At the rVV10 level, β-gallium monosulfide (+1.12% shear strain between [1-100] and [11-20]) shows a lowest zone-centre optic mode frequency (negative when imaginary) of 23.80 cm-1.
At the PET-OMAD-S (machine-learned potential) level, tetragonal ordered Hf$_{1.5}$Zr$_{0.5}$Sn (P$\bar{4}$m2) shows a lowest zone-centre optic mode frequency (negative when imaginary) of 62.76 cm-1.